Formula  Symmetry  System  Method  Calculated bandgap energy [eV]
C16H4Cl4N4  P-1  (010)-plane biaxial strain: +0.5%  GW (G0W0 from HSE06)  3.4